Simulation summary

crystal; case; theory; remark; result
gas-phase reaction GaCl2(Me-amd) → GaCl2 + Me-amd; Me-amd: N,N'-dimethylacetamidinato; ωB97M(2)//PBE0-D3(BJ); not checked against measurements; bond strength as the dissociation enthalpy at T = 298 K 412.4 kJ/mol
the gas-phase reaction ZnHBr → ZnH + Br; -; PBE0-D3(BJ); -; "bond strength as the dissociation enthalpy at T = 298 K 392.4 kJ/mol; reaction entropy at 298 K and 1 bar 123 J/(mol K)"
the gas-phase reaction Zn(SiH3)Cl → ZnCl + SiH3; -; CCSD(T)//PBE0-D3(BJ); -; bond strength as the dissociation enthalpy at T = 298 K 305.9 kJ/mol
gas-phase reaction Ta(OtBu)5 → Ta(OtBu)4 + OtBu; -; PBE0-D3(BJ); not checked against measurements; "bond strength as the dissociation enthalpy at T = 298 K 400.5 kJ/mol; reaction entropy at 298 K and 1 bar 240 J/(mol K)"
gas-phase reaction YCl3(NHMe2) → YCl3 + HNMe2; -; ωB97M(2)//PBE0-D3(BJ); not checked against measurements; bond strength as the dissociation enthalpy at T = 298 K 165.4 kJ/mol
gas-phase reaction GaMe2(iBu) → GaMe2 + iBu; -; ωB97M(2)//PBE0-D3(BJ); not checked against measurements; bond strength as the dissociation enthalpy at T = 298 K 308.5 kJ/mol
gas-phase reaction Mg(NEt2)2 → Mg(NEt2) + NEt2; -; ωB97M(2)//PBE0-D3(BJ); not checked against measurements; bond strength as the dissociation enthalpy at T = 298 K 293.8 kJ/mol
gas-phase reaction TaF2Cl3 → TaFCl3 + F; -; PBE0-D3(BJ); -; "bond strength as the dissociation enthalpy at T = 298 K 525.8 kJ/mol; reaction entropy at 298 K and 1 bar 162 J/(mol K)"
gas-phase reaction SeBr → Se + Br; -; PBE0-D3(BJ); -; "bond strength as the dissociation enthalpy at T = 298 K 235.9 kJ/mol; reaction entropy at 298 K and 1 bar 95 J/(mol K)"
gas-phase reaction SnMe3(OSiMe3) → SnMe3 + OSiMe3; -; PBE0-D3(BJ); not checked against measurements; "bond strength as the dissociation enthalpy at T = 298 K 405.3 kJ/mol; reaction entropy at 298 K and 1 bar 178 J/(mol K)"
the gas-phase reaction MnH(CO)5 → Mn(CO)5 + H; -; PBE0-D3(BJ); not checked against measurements; "bond strength as the dissociation enthalpy at T = 298 K 264.6 kJ/mol; reaction entropy at 298 K and 1 bar 121 J/(mol K)"
gas-phase reaction GeHMe3 → GeHMe2 + Me; -; ωB97M(2)//PBE0-D3(BJ); -; bond strength as the dissociation enthalpy at T = 298 K 340.9 kJ/mol
the gas-phase reaction B(tBu)Cl2 → BCl2 + tBu; -; ωB97M(2)//PBE0-D3(BJ); not checked against measurements; bond strength as the dissociation enthalpy at T = 298 K 412.7 kJ/mol
the gas-phase reaction LaCp2(NEtMe) → LaCp2 + NEtMe; -; ωB97M(2)//PBE0-D3(BJ); not checked against measurements; bond strength as the dissociation enthalpy at T = 298 K 338.1 kJ/mol
gas-phase reaction In(acac)3 → In(acac)2 + acac; acac: acetylacetonato; r2SCAN-D4//PBE0-D3(BJ); not checked against measurements; bond strength as the dissociation enthalpy at T = 298 K 362.2 kJ/mol
the gas-phase reaction AlMe2(OH) → AlMe2 + OH; -; CCSD(T)//PBE0-D3(BJ); not checked against measurements; bond strength as the dissociation enthalpy at T = 298 K 549.0 kJ/mol